According to harmonic transition-state theory on RPBE//rev-vdW-DF2, SiH4(ads) → SiH3(ads) + H(ads) on Si-terminated CoSi2(111), acac-precovered at 3.4 nm⁻² (1.49 nm² cell, acac: acetylacetonate) (remark: the surface itself rearranges; the layer rearranges into a lower form than its reference; the layer has a lower arrangement that the search missed; counts from the reactant's rearranged layer; the top may be too high, as its layer is in a higher form than the reactant's) has a log10 of the forward rate constant in s⁻¹ at 200 °C of -10.0, a log10 of the forward rate constant in s⁻¹ at 300 °C of -6.6 and a log10 of the forward rate constant in s⁻¹ at 400 °C of -4.1.

According to harmonic transition-state theory on rev-vdW-DF2, the reaction Si3H8* + Cl* → SiH3SiH2SiH2* + HCl* on Ni-terminated δ-Ni2Si(100) (axes b < a < c) precovered with 5.7 Cl per nm² (1.05 nm² cell) (remark: this method missed its lab check on clean surfaces' barriers; an adsorbed state may be short-lived; it may split as it lands; the barrier may be too high, as the path starts above the reactants' lowest state; the layer rearranges into a higher form than its reference, and a lower one may exist; close to its periodic image, so may depend on the cell's size) has a log10 of the forward reaction rate per site in s⁻¹ at unit coverages and 200 °C of -4.1, a log10 of the forward reaction rate per site in s⁻¹ at unit coverages and 300 °C of -1.2 and a log10 of the forward reaction rate per site in s⁻¹ at unit coverages and 400 °C of 0.8.

At the harmonic transition-state theory on optB88-vdW//rev-vdW-DF2 level, the reaction SiH3CH3* → SiH2CH3* + H* on Si-terminated C54-TiSi2(111) precovered with 10.3 CH3 per nm² (1.36 nm² cell) (remark: the same calculation in rev-vdW-DF2 missed its lab check on clean surfaces' barriers; the surface itself rearranges; the layer rearranges into a lower form than its reference; the layer has a lower arrangement that the search missed; the barrier may be too high, as the path starts above the reactants' lowest state; counts from the reactant's rearranged layer; may include a further rebuilding of the surface) shows a log10 of the forward rate constant in s⁻¹ at 200 °C of -14.9, a log10 of the forward rate constant in s⁻¹ at 300 °C of -10.5 and a log10 of the forward rate constant in s⁻¹ at 400 °C of -7.3.

At the harmonic transition-state theory on rev-vdW-DF2 level, the reaction Cu(CF3C(O)CC(CF3)O)(cod)* → Cu(cod)* + CF3C(O)CC(CF3)O* on Al/Cu-terminated η2-CuAl(001) (axes b < c < a) (cod: 1,5-cyclooctadiene) (remark: this method missed its lab check on barriers) shows a log10 of the forward rate constant in s⁻¹ at 200 °C of 10.3, a log10 of the forward rate constant in s⁻¹ at 300 °C of 10.7, a log10 of the forward rate constant in s⁻¹ at 400 °C of 11.0 and a log10 of the site-normalized backward rate constant in s⁻¹ at unit coverages, 300 °C of 3.4.

At the harmonic transition-state theory on RPBE//rev-vdW-DF2 level, the reaction Ni(CH2CHCH2)2* → Ni(CH2CHCH2)* + CH2CHCH2* on Ni/Si-terminated NiSi(010) (axes b < a < c) shows a log10 of the forward rate constant in s⁻¹ at 200 °C of 10.9, a log10 of the forward rate constant in s⁻¹ at 300 °C of 11.5, a log10 of the forward rate constant in s⁻¹ at 400 °C of 11.9, a log10 of the site-normalized backward rate constant in s⁻¹ at unit coverages, 300 °C of 1.7 and a log10 of the reaction probability per gas-surface collision at 300 °C of 0.0.

According to harmonic transition-state theory on optB88-vdW//rev-vdW-DF2, the reaction C6H6* + O* → cyclo[CCHCHCHCHCH]* + OH* on Ir(100) (remark: the same calculation in rev-vdW-DF2 missed its lab check on barriers) has a log10 of the forward reaction rate per site in s⁻¹ at unit coverages and 200 °C of 0.8, a log10 of the forward reaction rate per site in s⁻¹ at unit coverages and 300 °C of 2.8, a log10 of the forward reaction rate per site in s⁻¹ at unit coverages and 400 °C of 4.2 and a log10 of the site-normalized backward rate constant in s⁻¹ at unit coverages, 300 °C of 8.9.

At the harmonic transition-state theory on optB88-vdW//rev-vdW-DF2 level, the reaction MoN(CO)2* → Mo(CO)2* + N* on Mo/N-terminated β-Mo2N(001) (remark: the same calculation in rev-vdW-DF2 missed its lab check on barriers) shows a log10 of the forward rate constant in s⁻¹ at 200 °C of 5.6, a log10 of the forward rate constant in s⁻¹ at 300 °C of 6.9 and a log10 of the forward rate constant in s⁻¹ at 400 °C of 7.9.

According to harmonic transition-state theory on RPBE//rev-vdW-DF2, aluminum–ligand bond scission Al(N(CH3)2)F2* → AlF2* + N(CH3)2* on Al/Ru-terminated RuAl(110) has a log10 of the forward rate constant in s⁻¹ at 200 °C of 5.2, a log10 of the forward rate constant in s⁻¹ at 300 °C of 6.5, a log10 of the forward rate constant in s⁻¹ at 400 °C of 7.3, a log10 of the site-normalized backward rate constant in s⁻¹ at unit coverages, 300 °C of 10.4 and a log10 of the reaction probability per gas-surface collision at 300 °C of -2.7.